monoclinic Lu2O3 (space group C2/m), (100) surface, 17.9 Å film; r²SCAN; ionization energy: 5.48 eV
KNaTeBr6 (space group P312), (11-20) surface, 11.0 Å film; DFT-LDA; ionization energy: 6.07 eV